scheelite RbReO4, (001) slab, film 6.5 angstroms in thickness / DFT-r2SCAN / computed direct band gap: 4.795 eV
BiTeO3I [P21/c], Sn substituting for Bi, 1 in 4 / DFT-PBEsol (remark: doubtful: it includes the strain energy of another functional's geometry) / substitutional energy: 0.87 eV
RuRhAl2 [Fm-3m], (110) surface, 4.2 Å film / HSEsol / vacuum work function: 4.78 eV
rhombohedral cobalt palladium copper selenide Co3Pd2CuSe8 [R3m] / SOGGA / mean density of states in a window of roughly ±0.4 eV centred on EF: 0.505 states/eV per atom
orthorhombic hafnium niobium molybdenum nitride Hf2Nb3MoN6 [Amm2] / PET-OMAD-S (machine-learned potential) / formation energy: -1.36 eV/atom
orthorhombic intermetallic FeAl5 [Pmma], (001) slab, film 6.9 angstroms in thickness / DFT (LDA) (remark: doubtful: it includes the strain energy of another functional's geometry) / surface energy: 1.44 J m-2
monoclinic Na2Tl6TeBr7 [Cm], pair in the middle configuration / DFT-PBEsol / pair interaction energy E_int (negative values indicate attraction): -0.350 eV
tetragonal ZrCuSiAs [P4/nmm] / DFT (LDA) / computed band gap: 0.00 eV